tetragonal Tl2AsBi (I-42d) | DFT (r2SCAN) | near-Fermi-level density of states (DOS, window half-width ≈ 0.2 eV) 0.129 states/eV per atom